When the SiO* → O* + Si* step on silicon-terminated TaSi2(10-12) is calculated with harmonic transition-state theory on r2SCAN+rVV10//rev-vdW-DF2 (remark: the same calculation in rev-vdW-DF2 missed its lab check on barriers; the surface itself rearranges), the base-10 logarithm of the per-site reverse rate constant in s⁻¹ at 300 °C and unit coverages is 4.2.